{"compound": "perovskite SrIrO3", "space_group": "Pnma, no. 62", "method": "PET-OMat-S (machine-learned potential)", "cell volume per atom [Å3/atom]": 12.7}
{"compound": "RhAl3", "space_group": "P42/mnm, no. 136", "system": "Ir incorporated on the Rh sublattice, 1 of 8 replaced", "method": "GGA-PBEsol", "substitution energy E_sub [eV]": 0.11}
{"compound": "H2Al2TeSeO10", "space_group": "C2", "method": "SevenNet-0+D3(BJ) (machine-learned potential)", "remark": "doubtful: the cell and its end members may not have kept one structure", "formation energy referenced to the C2/c phases of HAlTeO5 and HAlSeO5 [meV per atom]": 7.151}
{"compound": "Zr2InAl", "space_group": "I-4m2, no. 119", "method": "LDA", "near-Fermi-level density of states (DOS, window half-width ≈ 0.4 eV) [states/eV per atom]": 0.646}
{"compound": "In2Ga4Te3S3", "space_group": "Cm", "system": "sheet, 2 layers", "method": "rVV10", "electron band mass [m_0]": 0.27}
{"compound": "Al7P4Sb3", "space_group": "R3, no. 146", "system": "neutral Al vacancy (site 1 of 3), pure-element reservoirs, 42-atom supercell", "method": "MS-B86bl", "remark": "doubtful: it includes the strain energy of another functional's geometry", "E_f [eV]": 4.70}
{"compound": "Mg2Cd3STe4", "space_group": "R3m, no. 160", "system": "(11-20) surface plane, 8.9 Å thick film", "method": "HISS", "VBM depth below vacuum [eV]": 6.25}
{"compound": "V6CoPd", "space_group": "Pm-3, no. 200", "system": "neutral Pd vacancy, pure-element reservoirs, 32-atom supercell", "method": "MACE-MPA-0 (machine-learned potential)", "E_f [eV]": 2.77}